Calculated properties

We ran scalar-relativistic ωB97M-V on an isolated pair of neutral Ar and Mn atoms (lowest electronic state found, relative to the separate atoms) (remark: not checked against measurements) and found that its interaction energy at a separation of 3 Å is 0.190 eV, its interaction energy at a separation of 3.25 Å is 0.087 eV and its interaction energy at a separation of 3.5 Å is 0.032 eV. When H<sub>2</sub>S on α-quartz SiO<sub>2</sub>(0001) with 9.7 F per nm² (non-dissociative adsorption, θ = 0.70 nm⁻²) is calculated with ωB97M-V//r2SCAN+rVV10 (remark: not checked against measurements), the energy of adsorption, negative when adsorption is favorable is -0.22 eV. We ran HSE06-D3(BJ)//r2SCAN+rVV10 with a ωB97M-V cluster correction on the reaction N-H* + MoCl5 → N-MoCl4* + HCl (first ligand exchange) on β-Si3N4(0001) with 6.0 NH2 and 6.0 NH per nm² (1.50 nm² cell) (remark: not checked against measurements; other bonds change too) and found that its E(separated products) − E(separated reactants) is -2.34 eV. When the reaction GeH2(g) + Cl* → GeH2Cl* (insertion in a surface bond) at a surface Ge atom on chlorine-covered germanium (111) surface (in-plane supercell area 1.25 nm²) is calculated with r2SCAN+rVV10 (remark: other bonds change too), the interatomic distance of the newly created Ge-Ge bond in the reaction product is 2.48 Å and the Ge–Cl distance for the bond formed in the reaction, in the product is 2.14 Å. When the O-O pair (O<sub>N</sub>–O<sub>N</sub>) in AlN (charge state -2) is calculated with r²SCAN (remark: such values missed their lab check), the N 1s XPS binding energy shift from the pristine host (initial-state approximation, one atom 4.4 Å away from the defect center) is -1.16 eV, the N 1s XPS binding energy shift from the pristine host (initial-state approximation, one atom 4.5 Å away from the defect center) is -1.10 eV and the N 1s XPS binding energy shift from the pristine host (initial-state approximation, one atom 4.6 Å away from the defect center) is -0.87 eV. When tricarbonyl(trimethylenemethane)ruthenium adsorbed on a full inhibitor layer of butanethiol (bound by BuSH → C4H9S* + H*; 5.1 per nm²) on bare C54-TiSi2(001) (1.57 nm² cell) is calculated with r2SCAN+rVV10 (remark: the slab has a lower form), the nearest-neighbour distance from the molecule's O to inhibitor H is 2.44 Å, the height of the precursor Ru atom above the topmost heavy atom of the undisturbed layer is 2.1 Å and the net QTAIM (Bader) charge of the adsorbed species is -0.01 e. When the gas-phase dissociative electron attachment e⁻ + GaHMe → GaH⁻ + CH3 is calculated with ωB97M-V//ωB97X-D3(BJ) (remark: not checked against measurements), the thermochemical threshold at 0 K is 1.38 eV. We ran r²SCAN on the 11 non-hydroxyl O atoms (those within 4 Å of the defect) at interstitial H (charge +1; as a hydroxyl; nearest metals Zn at 2.3 Å, Zn at 2.3 Å, In at 2.6 Å, In at 2.9 Å and In at 3.0 Å) in amorphous 3:1:2 indium-gallium-zinc oxide (remark: not checked against measurements; a learned potential made the glass; without the cell's charged background, about 0.2 eV higher per unit of positive charge) and found that its initial-state contribution to the mean oxygen 1s binding-energy shift from the same atoms in the absence of the defect is 0.26 eV. When the initial uptake of (cyclopentadienyl)tris(dimethylamido)hafnium after the inhibitor bis(dimethylamino)dimethylsilane (100 Pa; a layer with a one-molecule gap in each cell wherever it stays) on bare Cu(111) versus amorphous HfO2 with 6.7 OH per nm² (precursor at 10 Pa) is calculated with transition-state theory on r2SCAN+rVV10 (no better than guessing on published processes) (remark: this method missed its lab check on sticking probabilities; first steps on ideal surfaces, not a film's selectivity; one patch of a glass that a learned potential made; this approach missed its lab check on selectivity; uptake on Cu(111) may be too high; uptake on HfO2 is rough), the lg of the substrate-to-substrate uptake rate ratio, Cu(111) divided by HfO<sub>2</sub>, T = 150 °C is 0.8, the lg of the substrate-to-substrate uptake rate ratio, Cu(111) divided by HfO<sub>2</sub>, T = 250 °C is 2.6 and the lg of the substrate-to-substrate uptake rate ratio, Cu(111) divided by HfO<sub>2</sub>, T = 350 °C is 3.3. We ran LAK with a full core hole on r2SCAN geometries on the mean spectrum of 8 random O atoms in amorphous 1:1:2 indium-gallium-zinc oxide (melt-quench model no. 4, without defects, 1 eV smearing, energy calibration from the experimental ZnO peak position) (remark: not checked against measurements; a learned potential made the glass) and found that its absorption cross-section at the only O K-edge peak is 0.99 Mb. We ran transition-state theory on rev-vdW-DF2//r2SCAN+rVV10 on the reaction [C2H5O]* + HfCl4 → Cl* + [C2H5O]HfCl3 at a full inhibitor layer of ethanol (bound by EtOH + OH* → C2H5O* + H2O; 4.1 per nm²) on amorphous TiO<sub>2</sub> surface bearing 4.1 OH groups per nm² (1.46 nm² periodic slab, gas held at 10 Pa) (remark: not checked against measurements; a higher saddle may lie on the way; no saddle was found; one patch of a glass that a learned potential made; the products lie above the transition state; with estimated vibrations) and found that its log10 of the fraction of impinging molecules that react at 250 °C is 0.0. We ran PBE0-D3(BJ)/SMD//B3LYP-D4 on the aqueous cleavage of the Ga-O bond of Ga(OH)2(H2O)-OIn(OH)2(H2O) (a cluster model of an oxide of In, Ga, Zn or Sn, such as IGZO or ITO) by H3PO4 (3 further explicit waters, etchant at 1 mol/L, a path on which the metal first binds the new group) (remark: this method missed its lab check; the metal has fewer neighbors than in many solids, so may react far more easily than its film; the metal may hold too few waters; ωB97M-V's barriers on metals are below measured ones; forms with a further bridge, which can be much lower, were left out) and found that its overall free-energy barrier ΔG‡ (25 °C, largest climb from the reactants or any earlier minimum) is 51.1 kJ mol⁻¹ and its log10 of the per-bond transition state theory rate in s⁻¹ at 25 °C in 1 M etchant is 3.8. When an O atom (neighbours Ga at 1.88 Å (which has 4 O), Ga at 1.89 Å (3 O), Ga at 1.95 Å (5 O); 3.02 Å from the defect) at an O vacancy (charge +1; the missing O was bonded to 2 Ga and 1 Zn; nearest metals Ga at 1.9 Å, Ga at 2.0 Å, Zn at 2.5 Å, Ga at 3.0 Å and Ga at 3.2 Å) in amorphous Ga-Zn-O with Ga:Zn = 5:1 is calculated with HSE06 on r2SCAN geometries (remark: not checked against measurements; a learned potential made the glass; this form is never the stable one in HSE06), the Fermi contact coupling A<sub>iso</sub> of ¹⁷O is -67.7 MHz, the principal ¹⁷O hyperfine coupling constant of smallest magnitude is -59.0 MHz, the ¹⁷O hyperfine coupling A<sub>yy</sub> (intermediate-magnitude principal value) is -59.3 MHz and the largest-magnitude principal component of the oxygen-17 hyperfine interaction is -84.8 MHz. We ran RPBE + harmonic transition-state theory on rescaled rev-vdW-DF2 geometries and vibrations on F out-diffusion at the Al/Rh-terminated RhAl(110) surface (1.3 F atoms/nm², from its most stable site 2.15 to 4.3 Å deep to that on the surface) (remark: not checked against measurements) and found that its log₁₀(k/s⁻¹) at 200 °C is 9.4, its log₁₀(k/s⁻¹) at 300 °C is 10.0 and its log₁₀(k/s⁻¹) at 400 °C is 10.4. We ran GGA-PBEsol on Lu-substituted AlN in the layered hexagonal phase, kept flat, with Lu at 16.7% cation-site occupancy (pinned to the wurtzite polymorph's (0001) surface mesh, biaxial in-plane strain of -1%, cation disorder from a single Al<sub>40</sub>Lu<sub>8</sub>N<sub>48</sub> SQS) (remark: the same calculation in HSE06 missed its lab check) and found that its calculated E<sub>gap</sub> (counting any defect levels) is 2.13 eV. When CH<sub>3</sub>NC(CH<sub>3</sub>)NCH<sub>2</sub> adsorbed on the Ru (10-15) facet is calculated with rev-vdW-DF2 (remark: this method missed its lab check on binding energies), the harmonic Gibbs free energy of adsorption at 10 Pa and 200 °C is -2.29 eV, the harmonic Gibbs free energy of adsorption at 10 Pa and 300 °C is -1.99 eV and the harmonic Gibbs free energy of adsorption at 10 Pa and 400 °C is -1.70 eV.